DFT results

formula; space group; system; method; remark; result
UPAs; P4/nmm; (100) surface, 9.5 Å film; MVS; -; "density of states within about 0.2 eV of the Fermi level 0.418 states/eV per atom; spin polarisation near the Fermi level 60.20 %; largest spin moment on one atom 2.364 μB"
Au2 Ti1 Zn2; No. 63; (001)-oriented surface, 6.5 Å slab; r2SCAN; -; density of states within about 0.2 eV of the Fermi level 0.574 states/eV per atom
Co1 Ge2; -; slab model of the (100) surface, thickness ≈ 7 Å, Ni substituted for the outermost Co; PBEsol; -; density of states within about 0.2 eV of the Fermi level 0.584 states/eV per atom
WCr2; -; (001) film, about 13 Å thick, with Mo for the outermost Cr; LDA; -; density of states within about 0.2 eV of the Fermi level 0.814 states/eV per atom
Ga4 Ir2 Sc1; No. 166; (0001)-oriented surface, 13.8 Å slab; LDA; -; density of states within about 0.2 eV of the Fermi level 0.535 states/eV per atom
B1 Ba1 Pd4; No. 62; (001)-oriented surface, 17.9 Å slab; PBEsol; -; density of states within about 0.2 eV of the Fermi level 0.288 states/eV per atom
Co3 Hf2 Si4; No. 14; (001)-oriented surface, 9.6 Å slab; r2SCAN-L; -; density of states within about 0.2 eV of the Fermi level 0.643 states/eV per atom
U2SbAsSe2; P21/m; (010) surface, 6.0 Å film; r2SCAN; -; "density of states within about 0.2 eV of the Fermi level 0.535 states/eV per atom; spin polarisation near the Fermi level 94.33 %; largest spin moment on one atom 2.375 μB"
S2 Sc3; No. 167; (0001)-oriented surface, 8.8 Å slab; mBEEF; -; density of states within about 0.2 eV of the Fermi level 1.078 states/eV per atom
Al1 Au4; No. 87; -; SCAN+rVV10; -; density of states within about 0.2 eV of the Fermi level 0.282 states/eV per atom
Ca2 Pd6 Si1; No. 166; -; HSE06; -; density of states within about 0.2 eV of the Fermi level 0.214 states/eV per atom
Ag4In; R-3m; (10-11) surface, 7.7 Å film; r2SCAN+D3(BJ); -; density of states within about 0.2 eV of the Fermi level 0.323 states/eV per atom
Rh3 Sc1 Y2; -; slab model of the (010) surface, ~14 Å thick ({110} of the parent cubic lattice), outermost Rh replaced by Pt; HSE06; doubtful; density of states within about 0.2 eV of the Fermi level 0.374 states/eV per atom
Au1 Bi1; -; slab model of the (001) surface, thickness ≈ 12 Å, Pd substituted for the outermost Au; HSE12s+SOC; doubtful; density of states within about 0.2 eV of the Fermi level 0.456 states/eV per atom
Ag1 In5; No. 65; -; PBEsol; -; density of states within about 0.2 eV of the Fermi level 0.418 states/eV per atom
In5Se; Cm; (010) surface, 3.8 Å film; SOGGA; doubtful: the cells may differ in a second way, such as a distortion that only some of them made, so their differences needn't come from the stated change; density of states within about 0.2 eV of the Fermi level 0.615 states/eV per atom